Simulation summary

Compound  Space group  Case  Functional  Result
MgZnO2  C2/m  -  PBE  lattice constant a 13.22 Å; lattice constant b 3.043 Å; lattice constant c 6.065 Å
WNbS2Se2  P3m1  Bi substituting for Nb, 1 in 4  PBE+D3(BJ)  lattice constant a 3.342 Å; lattice constant c 12.41 Å; mean distance from the doped site to its 6 nearest neighbours 2.730 Å; change in volume per atom 4.065 %
ScCu2GaO4  P-3m1  -  r2SCAN  lattice constant a 3.092 Å; lattice constant c 11.41 Å
Al6C3N2  R-3m  O_C (4-fold site), 16.7% O  PBE  lattice constant a 3.254 Å; lattice constant c 41.81 Å; mean distance from the doped site to its 4 nearest neighbours 2.167 Å; change in volume per atom 0.860 %